Computed values

formula & space group & functional & result \\
\hline
Y$_2$CoSe$_2$F$_4$ & Pm, #6 & r²SCAN+rVV10 & net spin moment 0.0 μB/atom \\
Hf2CuSi3 & Amm2 & DFT (r2SCAN) & mean atomic volume 16 Å³ per atom \\
In$_4$C & I4/mmm, #139 & DFT (r2SCAN) & ρ$_{calc}$ 6.05 g cm⁻³; E$_{compound}$ − E$_{competing}$ phases 271 meV per atom; E$_{coh}$ per atom 3.17 eV atom⁻¹; total DOS at the Fermi energy 0.37 per eV per atom \\
CrTi3N4 & Pm-3m & DFT (r2SCAN) & largest local moment 2.29 μ_B; spontaneous magnetization 0.37 T; absolute value of the spin polarization at E$_F$ 5 %; lowest energy among non-FM spin configurations, referenced to FM 34 meV per magnetic atom \\
YMoSbO7 & P2/c & r²SCAN+rVV10 & mean atomic volume 15 Å³ per atom \\
Sr$_3$IrO$_5$ & P4/mbm, #127 & DFT (r2SCAN) & mean atomic volume 15 Å³ per atom \\
zinc-blende SnC & F$\bar{4}$3m, #216 & r²SCAN+rVV10 & ρ$_{calc}$ 6.80 g cm⁻³; E$_{compound}$ − E$_{competing}$ phases 713 meV per atom; E$_{coh}$ per atom 4.87 eV atom⁻¹ \\
KLaReTcO$_6$ & C2/m, #12 & hybrid DFT (HSE06) & calculated minimum direct band gap 2.09 eV; ρ$_{calc}$ 7.48 g cm⁻³; E$_{compound}$ − E$_{competing}$ phases 47 meV per atom \\